- model SiOCH: methylated a-SiO2, 2.8 Si-CH3 nm⁻², 1.4 OH nm⁻², reaction O-[C3H9Si]* + AlH3(NMe3) → O-AlH2(NMe3)* + [C3H9Si]H (AlH3(NMe3) = trihydrido(trimethylamine)aluminium) at a full inhibitor layer of (dimethylamino)trimethylsilane (bound by SiMe3(NMe2) + H* → SiC3H9* + C2H7N; 0.7 per nm²), 1.45 nm² surface unit cell: r2SCAN+rVV10 (remark: an unconfirmed saddle; one patch of a glass that a learned potential made; the slab may have a lower form) reacting Si-H distance at the transition state 1.67 Å, reacting Al-O distance at the transition state 1.92 Å, reacting Si-O distance at the transition state 1.96 Å, reacting Al-H distance at the transition state 1.71 Å
- bare W(110), reaction SiH3(NiPr2) → SiH2(NiPr2)* + H* (SiH3(NiPr2) = (diisopropylamino)silane) at a full inhibitor layer of butanethiol (bound by BuSH → C4H9S* + ½ H2; 6.1 per nm²), less one molecule per cell,, 1.48 nm² cell: r2SCAN+rVV10 (remark: the reference layer relaxed to a lower form) reacting Si-H distance at the transition state 2.01 Å, reacting H-W distance at the transition state 1.79 Å